Simulation summary

Q: What does LDA give for KRbSrCd2S4 in Cm (remark: doubtful: it includes the strain energy of another functional's geometry)?
A: The energy of mixing from Rb2SrCd2S4 and K2SrCd2S4 in the C2/m structure is 1.094 meV/atom.